DFT results

Calculations on Y3Pd4As4 in Immm, #71 with HISS yield a D(E) averaged from about 0.4 eV below to about 0.4 eV above EF of 0.252 states/eV per atom.
With SOGGA11, we obtain for C6H8Cl6Cu2N4 in P-1 (-2.4% biaxial strain in the (001) plane) (remark: not the ground state) a total magnetic moment per atom of 0.08 Bohr magnetons per atom.